According to DFT (PBE), the Ag_Pt defect in Co₃Ni₂Pt₂ (I4/mmm, #139) (25% Ag-doped) has a cell length a of 2.660 angstrom, a cell length c of 24.75 angstrom, an average bond length at the dopant site (12 nearest neighbors) of 2.685 angstrom and a relative variation of the volume per atom of 0.811 %.

According to PBE+D3(BJ), a free-standing 2D crystal of AsAuBiCl (R3m, #160) (4-layer slab) has an electronic density of states near the Fermi level (within about 0.2 eV) of 0.632 states/eV per atom.

At the DFT (PBE) level, TiS (P63/mmc) shows an electronic density of states near the Fermi level (within about 0.2 eV) of 0.622 states/eV per atom and a mean carrier speed at the Fermi energy of 2.658 10⁵ m/s.

According to DFT (PBE), a thin (101̄0)-oriented layer of HfSi (thickness ~13 Å, Pt replacing the outermost Si atoms) has a vacuum work function of 4.18 eV.

According to HSE06 hybrid DFT, YScF6 (Fm-3m) has a computed electronic band gap of 9.41 eV.

According to PBE+D3(BJ), a sheet of Sb2Se2Te (R-3m) (2 layers) has an IP of 5.06 eV.

According to r2SCAN meta-GGA, a (110)-oriented Heusler Co₂FeSi surface (3.9 Å thick film) (remark: doubtful: it includes the strain energy of another functional's geometry) has a surface energy σ of 2.32 J/m^2.

According to DFT (PBE), FeB-type BMn (Pnma, #62) has an electronic density of states near the Fermi level (within about 0.2 eV) of 0.496 states/eV per atom, a degree of spin polarisation around EF of 27.66 % and a highest spin moment of any atom of 1.938 μB.

At the PBE+D3(BJ) level, a sheet of InGaSe2 (R3m) (4 layers) (remark: doubtful) shows an EA of 4.40 eV.

According to DFT (PBE), CdPbSSe (P6₃mc, #186) has an E_form of -0.49 eV per atom.

According to DFT-LDA, a (100)-oriented ordered PtSn₀.₅Si₀.₅ surface (Pmn2₁, #31) (7.2 Å thick film) has a computed electronic band gap of 0.00 eV.

At the r²SCAN+D3(BJ)-ATM level, a free-standing 2D crystal of ordered TiSnS₂Te₁.₅Se₀.₅ shows an electronic density of states near the Fermi level (within about 0.4 eV) of 0.332 states/eV per atom and an E_mix (reference: TiSnS₂Se₂ and TiSnS₂Te₂ sheets of the same type) of 2.497 meV/atom.